Computed values

We ran HSE06 on Br(i) migration in zinc blende GaP (path: the lowest for long-range travel, charge +1) (remark: not checked against measurements) and found that its migration energy is 1.04 eV, its pressure derivative of the migration barrier, dE_m/dP is 4.4 Å³, its dE_m/dε for in-plane biaxial strain, (001) plane (ε > 0 in tension, min. over orientations) is -81 meV/%, its strain derivative of the migration barrier for biaxial strain in the (001) plane (tensile positive), maximum over orientations is 78 meV/%, its minimum strain derivative of the migration barrier over orientations, uniaxial stress along [110] (tensile strain positive) is -41 meV/% and its upper limit over orientations of the slope of hopping barrier versus tensile strain, uniaxial loading along [110] is 48 meV/%.
We ran r2SCAN on r2SCAN+rVV10 geometries on reacted CF3COOH (turned into C3H4F3O2 (with CH3 from the slab, on Si)) on TMS-silylated amorphous SiO2 with 2.1 O-SiMe3 and 2.1 OH per nm² (θ = 0.69 nm⁻²) (remark: one small patch, and a learned potential made the glass; the surface is metastable, as it has a lower form; other products may be lower) and found that its E_vac(with adsorbate) − E_vac(without adsorbate) is 0.49 eV.
When RhF6 adsorbed on Si-terminated MnP-type RhSi(011) (axes b < a < c) precovered with 7.6 Cl per nm² (in-plane cell area 1.58 nm²) is calculated with rev-vdW-DF2 (remark: this method missed its lab check on clean surfaces; the layer rearranges into a higher form than its reference, and a lower one may exist; an adsorbed state may be short-lived; it may split as it lands), the adsorption energy ΔE_ads (exothermic negative) is -4.48 eV and the coverage-induced change in adsorption energy from the clean surface (positive if weaker) is 1.80 eV.
When Hf0.5Zr0.5O2, orthorhombic Pbca, antipolar, V_O site fraction 1.56%, uncompensated (on a (111) polar-phase template at +2% epitaxial strain, in its own energetically favored orientation, one Hf16Zr16O63 quasirandom configuration) is calculated with r²SCAN (remark: not checked against measurements), the total energy relative to the ferroelectric orthorhombic (Pca2_1) film is -3.9 meV per formula unit.
We ran PBEsol on layered hexagonal (held flat) GaN with Be on 4.17% of the cation sites and Hf on 4.17% of the cation sites (stress-free, one quasi-random Ga44Be2Hf2N48 cell) (remark: not checked against measurements) and found that its energy relative to the wurtzite phase is 410.3 meV per formula unit.
We ran B3LYP-D4/C-PCM with no outer waters on the aqueous species Mo(SO4)(H2O)5⁺ (octahedral, quartet, ligand bound by 1 sulfuryl O; ligand, in any protonation state: sulfate) and found that its molybdenum–sulfuryl O bond length is 2.067 Å, its length of the shortest Mo–OH₂ bond is 2.135 Å and its Mo–H2O bond length (max) is 2.166 Å.
When the second transition state in the aqueous oxidation of the Si-Si bond of Si(SiH3)(OH)2-SiH3 (a cluster model of silicon) by HO2⁻ (no further explicit waters, etchant at 1 mol/L, multistep oxidation; at this point: Si-O forms, Si-Si breaks and O-O breaks) is calculated with ωB97M-V/SMD//B3LYP-D4, the Wiberg index of the scissile Si–Si bond to the leaving group is 0.64, the intrinsic atomic orbital (IAO) charge on the Si center is 1.27 e and the IAO charge q(Si) of the leaving atom is 0.24 e.
When the reaction 1/2 Br2(g) → Br(surface) on initially clean ZrN(100) after adsorption of 9.5 Br atoms per nm² (surface area of 0.84 nm² per cell) is calculated with rev-vdW-DF2//r2SCAN+rVV10 (remark: not checked against measurements), the coverage-averaged reaction energy, 0 → this coverage is -2.13 eV and the interval-averaged reaction energy (coverage from 7.2/nm² to the current coverage) is -1.40 eV.
We ran rev-vdW-DF2 on AlCl2I* on Al/Cu-terminated η2-CuAl(001), Miller indices in the b < c < a setting (remark: this method missed its lab check) and found that its adsorption energy ΔE_ads (exothermic negative) is -2.30 eV and its formation energy relative to Al(s), HCl(g), HI(g) and H2(g) is -5.20 eV.
When the reaction SiH2Cl2(g) → SiH2Cl* + Cl* (dissociative adsorption) at two neighbouring rebonded atoms at a step's foot (bare Si and bare Si) on stepped silicon (001)-(2×1) surface, rebonded SB edge structure, all other surface sites capped by H (A = 4.73 nm² per surface cell) is calculated with transition-state theory on HSE06-D3(BJ)//r2SCAN+rVV10 (remark: r2SCAN+rVV10 missed its lab check on barriers; a lower path may exist), the log10(rate/s⁻¹) per free site from the gas at 1 Torr, 400 °C is 4.1, the log10(rate/s⁻¹) per free site from the gas at 1 Torr, 600 °C is 3.5, the log10(rate/s⁻¹) per free site from the gas at 1 Torr, 800 °C is 3.2, the log10(rate/s⁻¹) per free site from the gas at 1 Torr, 1000 °C is 3.1, the log10 of the surface reaction rate constant in s⁻¹, starting from the adsorbed state, at 400 °C is 11.1 and the log10 of the surface reaction rate constant in s⁻¹, starting from the adsorbed state, at 600 °C is 11.3.
When Ir on Mo's site in MoP (P-6m2) is calculated with optB86b-vdW on r2SCAN geometries (remark: not checked against measurements), the solution energy of Ir relative to bulk Ir and bulk Mo is 1.75 eV.
We ran r²SCAN on an In atom (bonded to 6 O; 3.65 Å from the defect) at interstitial H (charge -1; as a hydroxyl; nearest metals Zn at 2.3 Å, Zn at 2.5 Å, In at 2.6 Å, In at 2.6 Å and In at 2.8 Å) in a-InZnO (In:Zn = 1:2) (remark: not checked against measurements; a learned potential made the glass; it may ionize in a larger cell; metals trap two of the electrons, and in HSE06 such forms are almost never as stable as charge +1; includes a lasting rearrangement of the glass; without the cell's charged background, about 0.2 eV higher per unit of positive charge; with the core hole its sign may differ) and found that its In 1s XPS binding energy shift (initial-state approximation) referenced to the mean of all In sites in the defect-free film is -0.20 eV and its initial-state chemical shift of the In 1s XPS binding energy from the same atom's defect-free value is 0.10 eV.
We ran r2SCAN on r2SCAN+rVV10 geometries on a C atom (bonded to 3 H and N; one of 8 alike) of intact adsorbed Hf(NMe2)4 on amorphous Si2N2O with 1.7 NH2, 3.4 OH and 3.4 NH per nm² (coverage 0.85 per nm²) (remark: one small patch, and a learned potential made the glass; the surface is metastable, as it has a lower form) and found that its Bader charge on C in the ground state is 0.37 e, its atoms-in-molecules (AIM) charge on C with the core vacancy present and its charge counted is -0.74 e, its adsorbate's uptake of Bader electrons in response to core ionisation (overstates the charge transfer) is 0.08 and its initial-state C 1s CLS range over like atoms (max − min) is 0.29 eV.
When an O(C)-Ge(Si) pair in 4H-SiC (4H polytype, charge +1, spin 1/2, on the hexagonal site of C and the quasi-cubic site of Si, about Cs symmetry, nucleus: Si with 4 C at 1.86 to 1.89 Å, 2.96 Å from the atom with the most spin) is calculated with PBEsol on HSE06 geometries (remark: the isotropic part lacks core polarization), the isotropic part of the ²⁹Si hyperfine tensor is -13.8 MHz and the ²⁹Si dipolar hyperfine coupling T (A∥ = a_iso + 2T) is -1.39 MHz.
We ran HSE06 on Mn(Zr) in baddeleyite (ZrO2) (N↑ − N↓ equivalent to 3 μB at q = 0 and 4 μB at q = -1) (remark: from an extrapolated curve; such barriers missed their lab check, and real ones can be far lower) and found that its classical e⁻ capture barrier (CCD curve crossing, q_initial = 0) is 0.83 eV.
We ran rev-vdW-DF2//r2SCAN+rVV10 on BF3 adsorbed on bare AlN(10-10) (coverage 1.08 per nm², reacted: split into BF2 (on Al and N) and F (on Al), 1 B-F bond opened) (remark: not checked against measurements; other products may be lower) and found that its energy change on reactive adsorption of the gas-phase molecule (negative if exothermic) is -3.27 eV.
We ran HSE06 on r2SCAN geometries on an O atom (bonded to 1 In, 2 Ga and 1 Zn at 1.88 to 2.29 Å) in amorphous mixed oxide of indium, gallium and zinc in the atomic proportions 2:1:2 (undefected host, quenched structure no. 5) (remark: such values missed their lab check; a learned potential made the glass) and found that its electric quadrupole coupling constant C_Q of the O-17 nucleus is 1.36 MHz.
We ran DD-r2SCAN on a Va(O)-Ca(Ga) pair in monoclinic Ga2O3 (CN(Ga site) = 4 O at 1.84 Å on average, CN(O site) = 3 Ga at 1.91 Å on average, total moment 2 μ_B in the +3 charge state and 1 μ_B in the +2 charge state) (remark: such values missed their lab check) and found that its relaxation energy in charge state +3, from the equilibrium geometry of charge state +2 is 1.35 eV, its dimensionless Huang–Rhys coupling constant S for the defect relaxing in charge state +3 from its charge +2 geometry is 37, its effective phonon energy at charge +3, +3/+2 configuration coordinate is 32 meV, its relaxation energy in charge state +2, from the equilibrium geometry of charge state +3 is 1.52 eV, its dimensionless Huang–Rhys coupling constant S for the defect relaxing in charge state +2 from its charge +3 geometry is 37 and its effective phonon energy at charge +2, +3/+2 configuration coordinate is 37 meV.
When a C atom (in CHO2; bonded to H and 2 O) of reacted HCOOH (split into CHO2 (on Zn) and H (on O)) on bare wurtzite ZnO(10-10) surface (θ = 0.75 nm⁻²) is calculated with r2SCAN on r2SCAN+rVV10 geometries (remark: other products may be lower; less sure, as electrons probably drifted into a level that the hole pulls down), the atoms-in-molecules (AIM) charge on C with the core vacancy present and its charge counted is 0.48 e and the adsorbate's uptake of Bader electrons in response to core ionisation (overstates the charge transfer) is 0.42.
When an O atom (bonded to 1 In and 3 Zn; 2.93 Å from the defect) at an O vacancy with one H 2.7 Å away (charge -1; as H on metal; the missing O was bonded to 1 In, 1 Ga and 1 Zn; the metals nearest to the vacant site are Ga at 1.6 Å, Zn at 1.7 Å, In at 2.3 Å, Zn at 3.2 Å and Zn at 3.7 Å) in amorphous mixed oxide of indium, gallium and zinc in the atomic proportions 5:1:6 is calculated with r²SCAN (remark: not checked against measurements; a learned potential made the glass; it may ionize in a larger cell; metals trap two of the electrons, and in HSE06 such forms are almost never as stable as charge +1; without the cell's charged background, about 0.2 eV higher per unit of positive charge; with the core hole its sign may differ), the O 1s XPS binding energy shift (initial-state approximation) referenced to the mean of all O sites in the defect-free film is -0.09 eV and the initial-state chemical shift of the O 1s XPS binding energy from the same atom's defect-free value is -0.17 eV.
When niobium replacing platinum at the pure edge (1/2)⟨110⟩ dislocation in Pt (Fm-3m) (1/2⟨110⟩(111) slip system, dislocation line along ⟨112⟩, one defect every 9.6 Å along the dislocation) is calculated with PBEsol, the distance between Nb and its closest neighboring atom in the bulk is 2.74 Å and the net charge on the niobium atom from Löwdin population analysis, in the bulk is 0.21 e.
When an Y(Zr)-Y(Hf) pair in ZrHfO4 (Pc) (polar orthorhombic phase, alternating Hf/Zr (001) layers, charge state -1, S = 1/2, approximately C1 symmetry) is calculated with HSE06 (remark: this charge is never the stable one), the integrated spin density summed over all Hf sites is -0.03 electrons, the integrated spin density summed over all O sites is 1.04 electrons, the integrated spin density summed over all Y sites is 0.00 electrons and the integrated spin density summed over all Zr sites is -0.01 electrons.
We ran r²SCAN on interstitial B at the coincidence interface of B20 CoSi(001) with N-terminated TiN(111) (most stable interstitial configuration, interfacial area of 1.15 nm² per solute, 6:15 surface-cell matching, rotated 0°, strains of 1.5% and -2.4% applied to TiN) (remark: not checked against measurements; an idealized interface, with no sites tried inside the TiN; r2SCAN probably overstates its magnetism; may not be fully relaxed; the host has moments that may be an artifact; the interface was relaxed in a higher electronic state) and found that its segregation energy referenced to an interstitial site in bulk CoSi (negative values favor segregation) is -3.50 eV.
We ran PBE0-D3(BJ) on r2SCAN+rVV10 geometries on the reaction Y-O + NH3 → Y-NH2 + H-O of one molecule with one Y-O bond in non-crystalline Y2Si2O7 (d(Y–O) = 2.26 Å, site selected for a low-lying TS and product, Y attacked (8 O neighbours), O leaving (1 Si + 2 Y, at 98° and 141° to the bond)) (remark: not checked against measurements; a learned potential made the glass; other bonds change too; the search is unsure in glasses with a metal) and found that its ΔE(free molecule + empty glass → pre-reaction complex) is -0.80 eV.